Interstitial Co diffusion in ferroelectric orthorhombic HfO2 (path: the lowest for long-range travel along one line, charge 0) was studied in GGA-PBEsol (remark: the supercell may bias an open shell's anisotropy; not checked against measurements), where its slope of migration energy vs. tensile biaxial strain in the (001) plane equals -89 meV/% and its strain sensitivity of the diffusion (migration) barrier, ∂Em/∂ε, uniaxial stress along [100], tension positive equals -53 meV/%.

An In atom (bonded to 6 O; to 7 O without the defect; 2.93 Å from the defect) at interstitial H (charge -1; as a hydroxyl; nearest metals Zn at 2.4 Å, In at 2.6 Å, In at 2.6 Å, In at 2.7 Å and In at 2.9 Å) in In-Zn-O in the amorphous phase (In:Zn at. ratio 5:1) was studied in r²SCAN (remark: such values missed their lab check, which had only other elements; a learned potential made the glass; metals trap two of the electrons, and in HSE06 such forms are almost never as stable as charge +1; includes a lasting rearrangement of the glass), where its C_Q (e²qQ/h) of ¹¹⁵In equals 185 MHz and its quadrupolar asymmetry parameter ηQ equals 0.68.

AlAs (F-43m) with Zn on 3.12% of the Al sites (6.8×10²⁰ cm⁻³) (periodic array of neutral dopants, at the undoped r2SCAN lattice, no spin-orbit coupling) was studied in LAK on r²SCAN geometries (remark: not checked against measurements), where its folding-corrected band slope dE/dk at the Fermi surface relative to the undoped band's equals 0.99, its unfolded spectral weight at the Fermi wave vector kF equals 81 %, its Zn character of the band at the Fermi surface equals 4.9 % and its projected weight of the undoped band on the atom to be replaced, at the Fermi surface equals 0.6 %.

W on Hf's site next to interstitial H in HfZrO4 [Pc] (net spin 1 μB at charge 0 and 2 μB at charge -1, in a metastable form at charge 0) was studied in HSE (remark: such values missed their lab check), where its Franck–Condon relaxation energy in charge state 0 after a vertical transition from charge state -1 equals 1.09 eV, its dimensionless Huang–Rhys coupling constant S for the defect relaxing in charge state 0 from its charge -1 geometry equals 24, its effective phonon energy at charge 0, 0/-1 configuration coordinate equals 39 meV, its Franck–Condon relaxation energy in charge state -1 after a vertical transition from charge state 0 equals 1.11 eV, its dimensionless Huang–Rhys coupling constant S for the defect relaxing in charge state -1 from its charge 0 geometry equals 26 and its effective phonon energy at charge -1, 0/-1 configuration coordinate equals 37 meV.